DFT results

- CdMn2Cl6 [P-31m]: HSE06 with spin-orbit coupling where it matters (remark: without spin-orbit coupling) electron effective mass 0.55 mₑ
- PrGeH [Cmcm]: DFT-r2SCAN bulk modulus B 75 GPa
- SrIrIn4 [Pmma], (011) surface: DFT-r2SCAN E_surf 0.87 J/m2
- Pd7Zn [Fm-3m]: DFT-r2SCAN mass density 11.44 g cm⁻³, E_hull (compound itself excluded from the hull) 8 meV atom⁻¹, cohesive energy (E_coh) 3.95 eV/atom, total DOS at the Fermi energy 1.36 per eV per atom
- ZrCl [R-3m]: r²SCAN+D4 modulus of rigidity (G) 15 GPa, elastic modulus (E) 40 GPa
- L21 ErAu2In: r²SCAN, for the best-conducting or the mean polarisation (remark: above a zero of ε1 at 3.43 eV that is too damped to count) lowest plasmon energy ħω_p (highest-conductivity or averaged polarization) 12.46 eV
- wurtzite-derived Mg2SbN3: Kwant, on bands from HSE06 with spin-orbit coupling forward peak current density of the tunnel junction -4.6 log₁₀ of A/cm², zero-bias tunnelling resistance-area product R_0A 2.7 log₁₀ of Ω cm², tunnel current density J_tun at a reverse voltage of 0.3 V -1.55 log₁₀ of A/cm²
- V4O7 [P-1], element: V: PBEsol+U+V mean U_LR 6.50 eV, average metal–ligand intersite Hubbard V from linear response 1.26 eV, PBEsol+U+V d-orbital weight at the VBM 39 %
- monoclinic Cu2SiS3 [Cc]: DFT-r2SCAN magnetization M 0.00 μ_B/atom
- Ge3TeSe2 [P-3m1]: optB86b-vdW V/N 25.4 Å^3/atom
- ordered Ga0.75Al0.25N [Pm]: G0W0 from r²SCAN theoretical difference between the direct and fundamental G0W0 band gaps without excitonic effects 0.00 eV
- Lu3In5O12 [Ia-3d]: DFT-r2SCAN ΔE_f -2.45 eV/atom